DFT results

G0W0+BSE predicts that IF5 [Cmc21] has an Eb^exc of the direct-exciton ground state of 2.731 eV, an E_opt (first bright exciton) of 5.916 eV and a RI at 589 nm (incl. excitons) of 1.529.